DFT results

| crystal | symmetry | functional | heat of formation [eV per atom] |
|---|---|---|---|
| Ca2 In1 La1 S4 | P2/m | MACE-MPA-0+D3(BJ) (machine-learned potential) | -1.84 |